First-principles data

crystal	space group	system	functional	remark	result
trigonal MgCdNF	P3m1, no. 156	-	PBEsol	without LO-TO splitting	highest zone-center phonon 562 cm-1
orthorhombic PtPdSi2	Pmn21, no. 31	-3% axial strain in the [100] direction	LDA	-	longest distance from Pd to its first shell of neighbours 2.893 Å; mean transverse strain 1.133 %
tetragonal In4P2AsSb	P-42m, no. 111	-	GFN1-xTB (tight binding)	without LO-TO splitting	highest zone-center phonon 322 cm-1
monoclinic HfZrTi2Mo2N6	Pm, no. 6	(001)-plane biaxial strain: +2%	r²SCAN	-	longest distance from Zr to its first shell of neighbours 2.267 Å; strain normal to the (001) plane -1.694 %
HfSi5N8	Pm	-	PBE	-	density 4.390 g/cm³; mean distance to the nearest neighbour 1.761 Å; lattice constant a 7.831 Å; lattice constant b 3.005 Å; lattice constant c 7.872 Å; β of the conventional cell 118.4 °
TiSn2S4Se2	-	sheet	HSE06	doubtful	ionization potential 6.61 eV
tetragonal YScN2	P4/mmm, no. 123	-	LDA	-	lowest optical phonon at the zone centre (negative if imaginary) -140.5 cm⁻¹
monoclinic Ta3Nb3C2N4	Pm, no. 6	(010)-plane biaxial strain: -1%	PET-OMat-S (machine-learned potential)	-	volume 11.7 Å³/atom
PbZrO3	P4mm	-2.25% biaxial strain in the (001) plane	PBE	-	energy relative to the unstrained cell 7.711 meV/atom; mean in-plane stress, positive in tension -3.204 GPa
trigonal ordered SnS0.6Se1.4	P3m1, no. 156	(0001)-plane biaxial strain: -3%	HSE06@PBE	-	calculated band gap 1.05 eV
InAlPAs	R3m	+3% biaxial strain in the (0001) plane, other dimensions held	PBEsol	-	energy relative to the unstrained cell 20.81 meV/atom; mean in-plane stress, positive in tension 4.326 GPa
Li2Co3NbO8	P63mc	-	r²SCAN	-	largest spin moment on one atom 0.000 μB